Simulation summary

formula & symmetry & system & method & remark & result \\
\hline
adsorbed Cl$_2$ on Si(111):H with every surface Si site bearing one H & - & coverage 0.87 per nm², intact & r2SCAN+rVV10 & not checked against measurements; at best metastable, as a reacted form is lower in r2SCAN+rVV10 & adsorption energy (negative if bound) -0.23 eV \\
a-InGaZnO$_4$ at a low density of 4.75 g/cm³ & - & random atom, defect-free & HSE06 ΔSCF on r2SCAN geometries & not checked against measurements; a learned potential made the glass & core-level Ga 2p binding-energy shift (relative to its element's mean in the defect-free film, mean over 16 sites) -0.18 eV; core-level Ga 2p binding-energy shift (relative to its element's mean in the defect-free film, lowest of 16 sites) -0.69 eV; core-level Ga 2p binding-energy shift (relative to its element's mean in the defect-free film, highest of 16 sites) 0.35 eV; scatter (1σ) of the core-level Ga 2p binding-energy shift (over 16 sites) 0.28 eV; core-level In 3d binding-energy shift (relative to its element's mean in the defect-free film, mean over 16 sites) -0.10 eV; core-level In 3d binding-energy shift (relative to its element's mean in the defect-free film, lowest of 16 sites) -0.54 eV \\
tetragonal (P4mm) BaTiO$_3$(001) sandwiched between SrO-terminated SrRuO$_3$(001) electrodes under short-circuit conditions & - & 9 cation planes thick, ending in TiO2, cubic perovskite SrRuO3 strained to fit the film, abrupt single-domain model, polarity named as it started, at the interface that the polarization points toward & r2SCAN+rVV10 & not checked against measurements; the film lost most of its polarization as it relaxed & areal density of contacts from the film's Ti to the electrode's O 6.4 per nm²; shortest length of contacts from the film's Ti to the electrode's O 1.90 Å; mean length of contacts from the film's Ti to the electrode's O 1.90 Å; areal density of contacts from the film's O to the electrode's Sr 25.4 per nm²; shortest length of contacts from the film's O to the electrode's Sr 2.74 Å; mean length of contacts from the film's O to the electrode's Sr 2.74 Å \\
clean RuAl(110) & - & C atom (in C12H13Ru; bonded to H and 2 C, and to 2 Ru of the surface) of reacted (benzene)(1,3-cyclohexadiene)ruthenium (split into C12H13Ru (on Al and Ru) and H (on Ru)), coverage 1.00 per nm² & r2SCAN on r2SCAN+rVV10 geometries & other products may be lower & Bader charge of C (ground state) -0.24 e; Bader charge of C (with the core hole, counting its charge) -1.14 e; adsorbate's gain of Bader electrons with the core hole (which overstates the charge transfer) 0.93 \\
cubic SrTiO$_3$ & Pm$\bar{3}$m, No. 221 & interstitial molybdenum, in the growth that favours it most, with chemical potentials relative to the elements of 0 eV for Mo & r2SCAN with HSE06 band edges & a lower state may be missing; an unsure finite-size correction; not checked against measurements & formation energy with Fermi level at valence band top (charge +6) -8.45 eV; formation energy with Fermi level in mid gap 1.55 eV \\
gaseous ZnMe(OSiH3) & - & name: methyl(siloxo)zinc & ωB97M-V//ωB97X-D3(BJ) & - & change in the cation's energy on relaxing from the neutral's geometry -0.46 eV \\
Cl substituting for Co at the coincidence interface of Si-terminated CoSi2(111) with β-Si3N4(0001) & - & one solute atom per 0.49 nm², matched at 4:1 surface cells, rotated by 0°, Si3N4 strained by -1.2% and -1.2% & RPBE & the same calculation in r2SCAN missed its lab check; an idealized interface, with no sites tried inside the Si3N4; the fracture surfaces are metastable & Rice-Wang change in the work of separation per solute atom (negative if embrittling) (solute on the CoSi2 fracture surface) -2.40 eV \\
freestanding (111)-oriented Hf$_{0.5}$Zr$_{0.5}$O$_2$ thin film 2 cation layers thick, cut from the ferroelectric orthorhombic Pca2_1 phase & - & polar axis c, Hf and Zr in alternate planes, with 4 H2O taken up on each face per 45 Å² cell & LDA on r2SCAN+rVV10 geometries & the same calculation in r2SCAN+rVV10 missed its lab check; includes the effect of the field from its faces' net charge & energy change from the bare film (per H2O taken up, negative if favorable) -1.525 eV \\
amorphous Al$_2$O$_3$ surface with an OH density of 7.2 nm⁻² & - & bis(cyclopentadienyl)dihydridomolybdenum adsorbed, 1.11 nm² cell, gas at 10 Pa & transition-state theory on rev-vdW-DF2//r2SCAN+rVV10 & not checked against measurements; one patch of a glass that a learned potential made; the slab has a lower form & log10 of the equilibrium fractional coverage by the intact molecule, ignoring reactions (250 °C) -4.7 \\
reaction Ru(CO)5(g) + 2 [Al(CH3)2Cl]2(g) → RuAl2(s) + 2 Al(CH3)Cl2(g) + 5 CO(g) + 6 CH3(g) & - & - & ωB97M(2) with measured sublimation enthalpies and rev-vdW-DF2's formation energy of the solid & the same calculation in ωB97M-V missed its lab check & reaction enthalpy at 298 K 13.83 eV \\
bond scission of adsorbed CH$_2$CHCHCH$_2$O that gives CH$_2$CHCHCH$_2$* and O* on iridium (211) & - & - & RPBE//rev-vdW-DF2 & not checked against measurements & reaction energy (each species adsorbed separately) -0.79 eV \\
the gas-phase reaction Al(N(CH3)2)Cl2 → AlHCl2 + CH3NCH2 & - & - & RPBE//PBE0-D3(BJ) & the same calculation in ωB97M-V missed its lab check on main-group barriers & activation enthalpy at 298 K (one step) 145.2 kJ/mol \\
gas-phase dissociative ionization e⁻ + AsH(NHMe)2 → AsH(NHMe)⁺ + NHMe + 2 e⁻ & - & - & B2GP-PLYP-D3(BJ)//ωB97X-D3(BJ) & not checked against measurements & thermochemical threshold energy at 0 K 9.52 eV \\
SiMe4 adsorbed on fluorinated monoclinic HfO2(001), with 7.6 bridging F per nm² & - & coverage 0.95 per nm², intact & rev-vdW-DF2//r2SCAN+rVV10 & not checked against measurements; one of several forms of this termination; the surface is metastable, as it has a lower form & adsorption energy (negative if bound) -0.47 eV \\
Sc-O hydrolysis step in acidic wet etching of Sc$_2$O$_3$ (modeled by the Sc(OH)$_2$(H$_2$O)-OSc(OH)$_2$(H$_2$O) cluster) with aqueous H$_3$O⁺ & - & 3 further explicit waters, etchant at 1 mol/L, hydrolysis & r2SCAN-D4/SMD//B3LYP-D4 & this method missed its lab check; includes the metal's uptake of water; the metal may hold too few waters; forms with a further bridge, which can be much lower, were left out & Gibbs energy of the reactant complex relative to the separated reactants (25 °C) -111.3 kJ/mol; Gibbs energy of the transition state relative to the separated reactants (Sc-O breaks, 25 °C) -57.7 kJ/mol; Gibbs energy of the product complex relative to the separated reactants (25 °C) -65.1 kJ/mol \\
W in place of one Co atom 0.1 Å below the Co/Si-terminated CoSi(100) surface & - & - & BEEF-vdW on rescaled rev-vdW-DF2 geometries & the same calculation in rev-vdW-DF2 missed its lab check on pure metals; the clean slab may be magnetic & substitution energy (W taken from solid W, Co returned to ferromagnetic solid Co) 2.06 eV \\